Computed values

Q: What does r2SCAN meta-GGA give for grain-boundary P in fcc Cu (Σ27 symmetric tilt, (115) plane, [1-10] axis) (Cu substitutional site, 0.7 Å off the boundary plane, 1 solute/1.00 nm²) (remark: this method missed its lab check)?
A: The segregation energy from a substitutional site in bulk Cu (negative if bound) is -0.27 eV.

Task: estimate the r2SCAN meta-GGA result for Hf at the coincidence interface of Cu(111) with Si-terminated 3C-SiC(111) (substituting on the most open Cu site, one solute atom per 0.72 nm², matched at 13:9 surface cells, rotated by 13.9°, SiC strained by -1.4% and -1.4%) (remark: not checked against measurements; an idealized interface, with no sites tried inside the SiC).
Answer: segregation energy from a substitutional site in bulk Cu (negative if bound) -0.40 eV

Task: estimate the r2SCAN meta-GGA result for Si at the Cu(111)/Ta-terminated rock-salt TaN(111) coincidence interface (areal solute density 1/0.72 nm⁻², commensurate 13:9 surface cells, θ = 13.9°, ε(TaN) = -2.3%, -2.3%) (remark: not checked against measurements; an idealized interface, with no sites tried inside the TaN; the partner has distorted).
Answer: segregation energy from a substitutional site in bulk Cu (negative if bound) (most stable site) -0.58 eV

Task: estimate the r²SCAN+rVV10 result for Ti at the coherent interface of Cu(111) with two sheets of h-BN (substituting on the most compressed Cu site, one solute atom per 0.66 nm², matched at 1:1 surface cells, rotated by 0°, BN strained by 0.7% and 0.7%) (remark: not checked against measurements; an idealized interface, with no sites tried inside the BN).
Answer: segregation energy from a substitutional site in bulk Cu (negative if bound) -0.04 eV

Q: What does r2SCAN meta-GGA give for P at the Cu(111)/Al-terminated wurtzite AlN(0001) coincidence interface (areal solute density 1/0.72 nm⁻², commensurate 13:9 surface cells, θ = 13.9°, ε(AlN) = -2.2%, -2.2%) (remark: not checked against measurements; an idealized interface, with no sites tried inside the AlN)?
A: The segregation energy from a substitutional site in bulk Cu (negative if bound) (most stable site) is -0.89 eV.

Q: What does DFT (PBEsol) give for Pt at the coincidence interface of Cu(111) with Ta-terminated trigonal Ta2N(0001) (one solute atom per 0.72 nm², matched at 13:9 surface cells, rotated by 13.9°, Ta2N strained by -1.2% and -1.2%) (remark: not checked against measurements; an idealized interface, with no sites tried inside the Ta2N)?
A: The segregation energy from a substitutional site in bulk Cu (negative if bound) (most stable site) is -0.35 eV.

Q: What does r2SCAN meta-GGA give for Sn at the coincidence interface of Cu(001) with TiN(001) (substituting on the most compressed Cu site, one solute atom per 0.83 nm², matched at 13:9 surface cells, rotated by 33.7°, TiN strained by 1.5% and 1.5%) (remark: not checked against measurements; an idealized interface, with no sites tried inside the TiN)?
A: The segregation energy from a substitutional site in bulk Cu (negative if bound) is -0.33 eV.

Q: What does DFT (PBEsol) give for Ca at the Cu(111)/Ru(0001) coincidence interface (one solute atom per 0.72 nm², with Ru strained -2.7% and -2.7% to fit a 13:12 surface-cell match at 16.1° rotation) (remark: not checked against measurements; an idealized interface, with no sites tried inside the Ru)?
A: The segregation energy from a substitutional site in bulk Cu (negative if bound) (most stable site) is -0.49 eV.

Task: estimate the r2SCAN meta-GGA result for Ni at the Cu(111)/Ti(0001) coincidence interface (one solute atom per 0.66 nm², with Ti strained -0.6% and -0.6% to fit a 4:3 surface-cell match at 30° rotation) (remark: not checked against measurements; an idealized interface, with no sites tried inside the Ti).
Answer: segregation energy from a substitutional site in bulk Cu (negative if bound) (most stable site) -0.31 eV